Calculated properties

## Al(CH₃)* → Al* + CH₃* on Ni(111)
harmonic transition-state theory on rev-vdW-DF2 results
remark: this method missed its lab check on barriers
log10 of the forward rate constant in s⁻¹ (200 °C): -1.0
log10 of the forward rate constant in s⁻¹ (300 °C): 1.2
log10 of the forward rate constant in s⁻¹ (400 °C): 2.8
log10 of the backward rate constant in s⁻¹ (300 °C, per site at unit coverages): 7.3

## TiN(111), with a full layer of O in the places of the next N, and H on one O in three, carrying the product of O-H* + RuO4 → O* and (RuO4·H)*, reaction RuO3(OH)* + H2 → RuHO3* + H2O, 0.93 nm² supercell
r2SCAN+rVV10 results
remark: not checked against measurements; the reference surface relaxed to a lower form
reaction energy (from the separated reactants to the adsorbed products): -1.32 eV
reaction energy (from the separated reactants to the separated products): 0.05 eV
desorption energy of the gaseous product: 1.37 eV

## InGaZnO₄ in the amorphous phase, O atom (bonded to 3 In and 1 Zn; 2.37 Å from the defect) at interstitial H (charge +1; as a hydroxyl; nearest metals Ga at 2.4 Å, In at 2.5 Å, In at 2.7 Å, In at 2.9 Å and In at 3.0 Å)
r²SCAN results
remark: not checked against measurements; a learned potential made the glass; without the cell's charged background, about 0.2 eV higher per unit of positive charge; with the core hole its sign may differ
initial-state O 1s binding-energy shift (relative to its element's mean in the defect-free film): -0.17 eV
initial-state O 1s binding-energy shift (relative to the same atom without the defect): 0.14 eV

## amorphous SiO₂ with 4.1×10¹⁴ OH/cm², reaction O-H* + MoCl5 → O-MoCl4* + HCl at a full inhibitor layer of (dimethylamino)trimethylsilane (bound by SiMe3(NMe2) + H* → SiC3H9* + C2H7N; 2.8 per nm²), less one molecule per cell,, 1.45 nm² supercell
HSE06-D3(BJ)//r2SCAN+rVV10 results
remark: not checked against measurements; one patch of a glass that a learned potential made; the slab has a lower form
transition-state energy (relative to the separated reactants): 0.19 eV
activation barrier (from the adsorbed state): 1.00 eV
shift of the transition-state energy by the inhibitor (inhibited less uninhibited surface, each at its best site): 0.70 eV
reaction energy (from the separated reactants to the separated products): 0.03 eV

## amorphous gallium-zinc oxide (2:1 Ga:Zn), Ga atom (bonded to 4 O; 2.90 Å from the defect) at an O vacancy (charge +2; the missing O was bonded to 1 Ga and 2 Zn; nearest metals Ga at 1.9 Å, Zn at 2.9 Å, Ga at 2.9 Å, Zn at 3.0 Å and Zn at 3.1 Å)
r²SCAN results
remark: not checked against measurements; a learned potential made the glass; without the cell's charged background, about 0.2 eV higher per unit of positive charge; with the core hole its sign may differ
initial-state Ga 1s binding-energy shift (relative to its element's mean in the defect-free film): 0.28 eV
initial-state Ga 1s binding-energy shift (relative to the same atom without the defect): -0.03 eV

## gaseous Ga2(C4H7O2)2(Et)4 (C4H7O2 has SMILES CC(=O)C(C)[O-]), from the crystal with space group P-1, 2 formula units per primitive cell, hypothetical packing copied from the Al analogue, an ordered model of a disordered crystal
rev-vdW-DF2 results
dipole moment: 0.00 D
mean Ga-O bond length: 2.171 Å
mean Ga-C bond length: 1.982 Å

## magnesium aluminum oxide spinel [Fd3̄m], copper interstitial defect
HSE results
remark: a lower state may be missing; this method missed its lab check on levels
emission width at 300 K (electron capture at charge +2): 0.84 eV

## unpassivated germanium (100) in the p(2×2) tilted-dimer structure, surface Ge atom (bonded to 3 Ge, and to Cl of the adsorbate; 0.5 Å below the adsorbate-free surface's top heavy atom) beside the adsorbed product of the step MoO2Cl2 → MoO2Cl* + Cl*, adsorption density 0.78 nm⁻²
PBEsol ΔSCF on r2SCAN+rVV10 geometries results
remark: its lab check passed, but had no case like this; a 3p hole stands in for the 3d one; the product may have lower forms
core-level Ge 3d5/2 binding energy (from the vacuum level of the adsorbate-free surface, calibrated to one measured line): 34.23 eV
core-level Ge 3d5/2 binding-energy shift (relative to the substrate's own line): 0.41 eV